Formula  Space group  Case  Method  Result
Cs<sub>2</sub>NiFeO<sub>4</sub>  I-4  -  r2SCAN+U  volume 18 Å³/atom
Sc2ZrAs2Se2  P2/c  -  r2SCAN+rVV10  net magnetic moment 0.0 μB/atom
Sr<sub>3</sub>(BO<sub>3</sub>)P  P6<sub>3</sub>/mmc  -  r2SCAN  formation energy -2.6 eV/atom
Ra2BiCoO6  Cm  -  r2SCAN+U  density 8.66 g/cm³; energy above competing phases 36 meV/atom; states at Fermi level 0.10 per eV per atom
CoGeO<sub>2</sub>(OH)<sub>2</sub>  Fdd2  -  r2SCAN+U  largest atomic moment 2.60 μB; magnetisation 0.00 T; lead of parallel spins over the best other order -10 meV per magnetic atom
rock-salt lutetium monosulfide  -  -  PBE  shear modulus 42 GPa; Young's modulus 112 GPa
LiRhGeO<sub>4</sub>  Imma  element: Li  r2SCAN  mean binding energy of the Li 4.72 eV per atom; mean voltage for removing all the Li 4.72 V; swelling with the Li, against the emptied crystal -0.1 %; energy above rivals with all the Li removed 213 meV per atom; mean voltage of taking out all its Li 4.72 V
Mg<sub>2</sub>SiS<sub>4</sub>  I-42m  -  HSE06  calculated least direct gap 5.02 eV
SnNbS<sub>2</sub>  P6<sub>3</sub>/mmc  -  PBE  shear modulus 30 GPa; Young's modulus 80 GPa
Cr<sub>3</sub>CN<sub>2</sub>  R-3m  -  PBE  shear modulus 231 GPa; Young's modulus 567 GPa
KSO<sub>3</sub>F·H<sub>2</sub>O  Cc  -  r2SCAN+rVV10  volume 13 Å³/atom
Ca2SbTeI5  C2/m  -  r2SCAN+rVV10  net magnetic moment 0.0 μB/atom
LiH  P42/mnm  -  PBE  net magnetic moment 0.0 μB/atom
Th<sub>3</sub>Be<sub>2</sub>Si<sub>2</sub>C  R-3m  -  r2SCAN  net magnetic moment 0.0 μB/atom
Ba4(Se2)(HF2)2F4  I4/mmm  -  r2SCAN+rVV10  net magnetic moment 0.0 μB/atom
LaIr  Pm-3m  -  PBE  formation energy -0.6 eV/atom